Computed values

DFT (r2SCAN) gives InZnSiN3 (Cc) (+2.4% biaxial strain in the (001) plane, other dimensions held) an electron band mass of 0.23 mₑ.

DFT (PBE) gives Mo3TiS8 (P-6m2) (remark: doubtful: the average over energy may be far from the value at the Fermi level itself, and can even change the other way) a D(E) averaged from about 0.4 eV below to about 0.4 eV above E_F of 0.128 states/eV per atom.

DFT (PBEsol) predicts that a freestanding sheet of WSeTe (in-plane ε_xx = ε_yy = +1.2%) has an electron affinity χ of 3.60 eV.

DFT (PBE) gives a freestanding sheet of Pb3GeSSe2Te (uniaxially strained by +1.5% along a shortest lattice vector) a harmonic average of the effective mass of holes over crystal directions of 0.262 mₑ, an energy relative to the unstrained structure of 0.988 meV per atom and a 2D uniaxial stress σ (positive in tension) of 0.475 N/m.

DFT (PBEsol) predicts that Ir6ScAsP3 (P-6) has a D(E) averaged from about 0.4 eV below to about 0.4 eV above E_F of 0.429 states/eV per atom.

DFT (PBEsol) predicts that Sc6FeSb2 (P-62m) (-2% biaxial strain in the (0001) plane) has a lattice strain perpendicular to the (0001) planes of 1.918 %.

PET-MAD-S 1.6 (machine-learned potential) gives Pt5SbPb (P4/mmm) a bulk modulus of 151 GPa.

DFT (PBEsol) predicts that PtCo2Fe (C2/m) (lattice fixed to that of FeCo2Ni) has a total magnetic moment per atom of 1.54 μB/atom.